Computed values

monoclinic HfO2, Ta interstitial (Ta_i), charge -2, spin 1/2, about C1 symmetry, nucleus: O with 4 Hf at 2.15 to 2.27 Å and 1 Ta at 2.22 Å, 2.22 Å from the atom with the most spin / r2SCAN on HSE06 geometries (remark: this charge is never the stable one; the sign means little, as η is near 1) / e²qQ/h for ¹⁷O: 1.69 MHz
α-quartz SiO2 (space group P3221), Zr on Si's site next to a vacancy of O, charge +1, spin 1/2, about C1 symmetry, nucleus: O with 2 Si at 1.61 Å, 3.77 Å from the atom with the most spin / r2SCAN on HSE06 geometries (remark: this charge is never the stable one) / e²qQ/h for ¹⁷O: -4.92 MHz / net unpaired spin inside the atomic Voronoi polyhedron: 0.004 electrons
theta-Al2O3 (space group #12), missing Al atom (v_Al), charge +2, spin 3/2, on the Al site with 4 O at a mean 1.77 Å, about C1 symmetry, nucleus: O with 3 Al at 1.79 to 1.93 Å, 4.73 Å from the atom with the most spin / r2SCAN on HSE06 geometries (remark: a lower, rearranged state exists; the state is in doubt; the ground state is unsure) / e²qQ/h for ¹⁷O: -5.59 MHz / net unpaired spin inside the atomic Voronoi polyhedron: 0.422 electrons